First-principles data

r2SCAN-D4//rev-vdW-DF2 gives gaseous TaCl5 in the saturated vapor over solid Ta2Cl10 (crystalline molecular solid, C2/m symmetry, primitive-cell Z = 3) (remark: the same calculation in rev-vdW-DF2 missed its lab check on differences between like compounds; melting and decomposition are ignored) a mole fraction x at the 1 Torr vapor-pressure temperature of 1.
harmonic transition-state theory on r2SCAN+rVV10//rev-vdW-DF2 predicts that the reaction Al(CH3)2ClF* → Al(CH3)2F* + Cl* on Al-terminated γ-TiAl(110) (remark: the same calculation in rev-vdW-DF2 missed its lab check on barriers; the slab's lower magnetic state isn't used) has a log10(k$_{f}$/s⁻¹) at 200 °C of 6.9, a log10(k$_{f}$/s⁻¹) at 300 °C of 7.8, a log10(k$_{f}$/s⁻¹) at 400 °C of 8.5 and a log10 of the backward rate constant in site⁻¹ s⁻¹ at 300 °C and unit coverages of 9.6.
r2SCAN+rVV10 predicts that perovskite-type SrTiO$_{3}$ in which hafnium replaces 4 of the titanium atoms in 8 formula units (single SQS, fully relaxed, space group Cc, pseudocubic a ≤ b ≤ c) (remark: not checked against measurements; omits the quantum motion that keeps real SrTiO3 non-polar; includes local shifts around the defects) has a polar displacement parallel to a averaged over titanium sites of 0.035 Å, an average b-axis polar displacement of titanium atoms of 0.067 Å and a site-averaged Ti polar displacement δ$_{c}$ of 0.067 Å.
rev-vdW-DF2 gives substitutional Zr at a top-layer Si site of the Si-terminated tetragonal MoSi$_{2}$(112) surface (remark: this method missed its lab check on pure metals) a ΔE$_{sub}$ (Zr from Zr(s), Si to Si(s)) of -0.27 eV and a segregation energy relative to the equivalent site 4.4 Å below the surface (negative if this site is favored) of -1.49 eV.
ωB97M-V//ωB97X-D3(BJ) predicts that the gas-phase dissociative ionization e⁻ + HfCp2(NH2) → HfCp(NH2) + Cp⁺ + 2 e⁻ (remark: not checked against measurements; spin-contaminated) has a 0 K thermochemical limit for the reaction of 12.94 eV.
DFT-HSE06 predicts that a defect pair of silicon on the gallium site and nitrogen on the oxygen site in InGaZnO$_{4}$ (P2/m, no. 10) (Ga and Zn ordered in rows, charge +1, spin 1/2, on the O site with 2 Ga and 2 Zn at a mean 2.03 Å, about C1 symmetry, nucleus: O with 1 Ga at 1.85 Å and 2 Zn at 1.95 to 1.96 Å, 2.67 Å from the atom with the most spin) has a ¹⁷O Fermi contact term of -30.6 MHz, a ¹⁷O dipolar hyperfine coupling T (A∥ = a$_{iso}$ + 2T) of -10.8 MHz, a ¹⁷O quadrupole coupling constant of 3.40 MHz, a nuclear quadrupole coupling asymmetry η of 0.87, a spin density integrated over the atom's Voronoi cell of 0.062 electrons and a s-orbital spin population in the atom's PAW sphere of 0.004 electrons.
DFT-HSE06 predicts that an O vacancy with added NH near the interface of amorphous Al$_{2}$O$_{3}$ on amorphous InGaZnO$_{4}$ (distance from interface 1 into the amorphous InGaZnO$_{4}$: 6.4 Å) (remark: one site in one model) has a total spin moment in charge state +1 of 1 Bohr magnetons and a maximum on-site spin moment from Hirshfeld partitioning, on N, charge state +1 of 0.68 Bohr magnetons.
transition-state theory on r2SCAN+rVV10 predicts that acetic acid adsorbed on Cu native-oxide surrogate, Cu$_{2}$O(100) with 5.6 bridging OH per square nanometer (supercell area of 1.43 nm²) (remark: not checked against measurements) has an Arrhenius activation energy of molecular desorption at 250 °C of 0.85 eV, a log10 of the prefactor of molecular desorption in s⁻¹ at 250 °C of 17.3, a log10[k$_{des}$,mol (s⁻¹)] at 150 °C of 7.2, a log10[k$_{des}$,mol (s⁻¹)] at 250 °C of 9.1, a log10[k$_{des}$,mol (s⁻¹)] at 350 °C of 10.4 and a log10[k$_{des}$,mol (s⁻¹)] at 450 °C of 11.3.
scalar-relativistic ωB97M-V gives an isolated O⁰–Zn⁰ atom pair (pair energy minus the sum of the isolated-atom energies, lowest state found) (remark: not checked against measurements) an interaction potential at an internuclear distance of 0.4 Å of 927.0 eV, an interaction potential at an internuclear distance of 0.45 Å of 646.4 eV, an interaction potential at an internuclear distance of 0.5 Å of 460.5 eV, an interaction potential at an internuclear distance of 0.6 Å of 248.6 eV, an interaction potential at an internuclear distance of 0.7 Å of 143.2 eV and an interaction potential at an internuclear distance of 0.8 Å of 85.29 eV.
B2GP-PLYP-D3(BJ)//ωB97X-D3(BJ) predicts that the gas-phase dissociation AlMe(NH3) → Al(NH3) + CH3 (remark: not checked against measurements; a structure keeps a stray imaginary mode) has a dissociation energy at 0 K of 2.89 eV.
r2SCAN+rVV10 predicts that P21/c Hf$_{0.5}$Zr$_{0.5}$O$_{2}$ with 9.38% of the cations replaced by Ga and 9.38% by V (zero external stress, random alloy modelled by one Hf$_{13}$Zr$_{13}$Ga$_{3}$V$_{3}$O$_{64}$ SQS) has a mean Bader net atomic charge on gallium of 2.01 e, a mean Bader net atomic charge on hafnium of 2.72 e, a mean Bader net atomic charge on zirconium of 2.68 e, a mean Bader net atomic charge on vanadium of 2.36 e and a mean Bader net atomic charge on oxygen of -1.30 e.
HSE06 on r2SCAN+rVV10 geometries gives AlN with 8.33% cation-site In doping in the layered-hexagonal (h-BN-type) phase, layers held planar (film constrained in plane to the (0001) net of the wurtzite phase, equibiaxial strain +1%, alloy modeled by one Al$_{44}$In$_{4}$N$_{48}$ SQS) (remark: this method missed its lab check) a theoretical band gap (counting any defect levels) of 4.18 eV.